PBEsol + Landauer transport gives P at the Σ3 STGB (boundary plane (111), tilt axis [1-10]) in bcc Mo (interstitial, 2.91 solute atoms/nm²) (remark: the same calculation in r2SCAN missed its lab check on pure metals' clean boundaries; may not be converged) an increase in resistance-area product over the clean boundary of 0.076 fΩ m², a specific resistance of 0.849 fΩ m², an average electron reflection coefficient of 51.5 % and a Landauer G/A of 0.6069 ×10¹⁵ S/m².